r²SCAN predicts that AuCu8Ni2 [C2/m, no. 12] has a nearest-neighbour spacing d(Cu–Cu) of 2.46 Å, a minimum Ni–Cu interatomic distance of 2.46 Å and a minimum Cu–Au interatomic distance of 2.61 Å. r²SCAN predicts that CaCoGa3 [C2/m] has a minimum Co–Ga interatomic distance of 2.39 Å, a nearest-neighbour spacing d(Ga–Ga) of 2.40 Å and a minimum Ca–Ga interatomic distance of 3.05 Å. r2SCAN+U predicts that MnFr2F4 [I4/mmm, no. 139] has a minimum Mn–F interatomic distance of 2.08 Å and a minimum Fr–F interatomic distance of 3.11 Å. r²SCAN predicts that PdRhNiFe [Pmmm, no. 47] has a minimum Fe–Rh interatomic distance of 2.60 Å and a minimum Ni–Pd interatomic distance of 2.60 Å. r²SCAN predicts that CuLi6B4O10 [P-1, no. 2] has a minimum B–O interatomic distance of 1.34 Å, a minimum Li–O interatomic distance of 1.87 Å and a minimum Cu–O interatomic distance of 1.90 Å. r²SCAN predicts that NbO2F [P2_12_12_1, no. 19] has a minimum Nb–O interatomic distance of 1.84 Å and a minimum Nb–F interatomic distance of 2.11 Å. r²SCAN gives Cu2CoY8 [C2/m, no. 12] a minimum Y–Cu interatomic distance of 2.74 Å and a minimum Y–Co interatomic distance of 2.91 Å. r²SCAN predicts that Al4ZnZr [Cmmm, no. 65] has a nearest-neighbour spacing d(Al–Al) of 2.82 Å, a minimum Zn–Al interatomic distance of 2.85 Å and a minimum Zr–Zn interatomic distance of 2.85 Å. r2SCAN+rVV10 gives PaAuBr6 [P-1, no. 2] a minimum Au–Br interatomic distance of 2.42 Å and a minimum Pa–Br interatomic distance of 2.67 Å. r2SCAN+rVV10 gives (H3O)CF3SO3 [P2_1/c, no. 14] a minimum H–O interatomic distance of 1.00 Å, a minimum C–F interatomic distance of 1.33 Å and a minimum S–O interatomic distance of 1.45 Å. r²SCAN gives CrFe5 [Cmmm] a nearest-neighbour spacing d(Fe–Fe) of 2.46 Å and a minimum Cr–Fe interatomic distance of 2.48 Å. r²SCAN predicts that Sc5Mg2Rh2Pd [P4/mbm] has a minimum Sc–Rh interatomic distance of 2.61 Å, a minimum Sc–Pd interatomic distance of 2.86 Å and a minimum Mg–Rh interatomic distance of 2.98 Å. r2SCAN+rVV10 predicts that Co2TaSe3 [P21/m] has a minimum Co–Se interatomic distance of 2.40 Å and a minimum Ta–Se interatomic distance of 2.51 Å. r2SCAN+U gives Ni3CuO4 [Cmmm, no. 65] a minimum Cu–O interatomic distance of 2.00 Å and a minimum Ni–O interatomic distance of 2.01 Å. r²SCAN predicts that Ga3In2Ca3 [Cmcm, no. 63] has a nearest-neighbour spacing d(Ga–Ga) of 2.56 Å, a minimum In–Ga interatomic distance of 2.76 Å and a minimum Ca–Ga interatomic distance of 3.20 Å. r²SCAN gives Cu9Mg2Ca [P6_3/mmc, no. 194] a nearest-neighbour spacing d(Cu–Cu) of 2.44 Å, a minimum Mg–Cu interatomic distance of 2.86 Å and a minimum Ca–Cu interatomic distance of 2.88 Å.